DFT results

MnPtSbO6 (Pc)
functional: r²SCAN+U
other spins edge below the valence band top: 0.46 eV
other spins edge above the conduction band bottom: 0.73 eV

Ag2CuF4 (Cmmm)
functional: r2SCAN meta-GGA
volume: 13.3 Å³ per atom

La2ScMg (P4mm)
functional: r2SCAN meta-GGA
volume: 31.0 Å³ per atom

Ba2La2Mn4O11 (Cmmm)
functional: r²SCAN+U
distance to the next valence band of its spin: 0.00 eV

ZrRh2Si2 (I4/mmm)
functional: r2SCAN meta-GGA
field gradient Vzz (Zr): -1.95 ×10²¹ V/m²
field gradient's asymmetry (Zr): 0.00
quadrupole coupling size (Zr): 8.30 MHz
highest NQR line (Zr): 2.49 MHz
field gradient Vzz (Rh): 2.19 ×10²¹ V/m²
field gradient's asymmetry (Rh): 0.00

SrGaPaO5 (C2/c)
functional: r2SCAN meta-GGA
nearest neighbours (Ga–O): 1.85 Å
nearest neighbours (Pa–O): 2.14 Å
nearest neighbours (Sr–O): 2.44 Å

LaGeSb (Cmcm)
functional: r²SCAN+rVV10
remark: metallic, and in good metals electrons carry most of the heat
electronic thermal conductivity by Wiedemann Franz at 300 K (r2SCAN): 33 W/(m K)
bulk over shear modulus: 1.57
longitudinal sound speed: 4.33 km/s
transverse sound speed: 2.54 km/s
mean sound speed: 2.82 km/s
Debye temperature: 279 K
minimum lattice thermal conductivity: 0.58 W/(m K)

La2H2TeSe (P-3m1)
functional: r2SCAN meta-GGA
formation energy: -1.61 eV per atom